Task: estimate the revPBE result for the (110) surface of GaP (13.6-Å-thick slab).
Answer: surface energy 0.6 J/m2
When it is measured, the surface energy is 1.9 J/m² (zinc-blende, (110) face).

Q: What does LDA give for the (11-20) surface of wurtzite CdSe (P6_3mc) (4.3-Å-thick slab) (remark: doubtful: it includes the strain energy of another functional's geometry)?
A: The surface energy is 0.4 J/m2.

Q: What does PBEsol give for the (100) surface of HfTiGe2Si2 (C2) (4.3 Å film)?
A: The surface energy is 1.6 J/m2.

Q: What does PBEsol give for the (0001) surface of D019 NbCo3 (6.2-Å-thick slab) (remark: doubtful: it includes the strain energy of another functional's geometry)?
A: The surface energy is 3.0 J/m2.

Task: estimate the WC result for the (110) surface of L10 FePt (P4/mmm) (7.6 Å film) (remark: doubtful: it includes the strain energy of another functional's geometry).
Answer: surface energy 2.7 J/m2

Task: estimate the PBE result for the (110) surface of Cs2Ni3Se4 (Fmmm) (8.1-Å-thick slab).
Answer: surface energy 0.6 J/m2

Q: What does PBEsol give for the (110) surface of CdSnP2 chalcopyrite (4.2-Å-thick slab)?
A: The surface energy is 0.6 J/m2.

Q: What does PET-MAD-S 1.6 (machine-learned potential) give for the (110) surface of half-Heusler MgCuSn (8.7-Å-thick slab)?
A: The surface energy is 1.1 J/m2.